We ran r2SCAN+rVV10 on MoOCl4/CoSi2(111), clean surface, Si-Co-Si trilayer termination (undissociated, 0.91 molecules/nm²) (remark: partly dissociated, with a bond stretched by over 18%; at best metastable, as a reacted form is lower in r2SCAN+rVV10) and found that its net QTAIM charge of the adsorbate is -2.17 e, its adsorbate-induced work function change is 0.28 eV and its unsigned net spin moment of the adsorbate by Hirshfeld population analysis is 1.94 μ_B.
When Co(acac)3 adsorbed on Co/Si-terminated CoSi(100) precovered with 14.1 Si per nm² (1.56 nm² cell, acac: acetylacetonate) is calculated with rev-vdW-DF2 (remark: the surface itself rearranges), the net atoms-in-molecules (AIM) charge of the adsorbate is -1.65 e, the change in work function due to adsorption is -0.90 eV and the upper end of the adsorbate's harmonic vibrational spectrum is 3102 cm-1.
We ran rev-vdW-DF2 on atomic H on Al–Ir-terminated IrAl(110) in the presence of 2.9 adsorbed CH2CHCH2 per nm² (surface cell area 1.02 nm²) and found that its net atoms-in-molecules (AIM) charge of the adsorbate is -0.16 e, its change in work function due to adsorption is -0.04 eV and its upper end of the adsorbate's harmonic vibrational spectrum is 1990 cm-1.
We ran rev-vdW-DF2 on AlH(CH3)2 adsorbed on Al-terminated Al3Ti(110) precovered with 10.0 Cl per nm² (surface cell area 1.4 nm²) (remark: the surface itself rearranges; an adsorbed state may be short-lived; the layer has a lower arrangement that the search missed; may include a further rebuilding of the surface) and found that its net atoms-in-molecules (AIM) charge of the adsorbate is 0.05 e, its change in work function due to adsorption is 0.04 eV and its upper end of the adsorbate's harmonic vibrational spectrum is 3040 cm-1.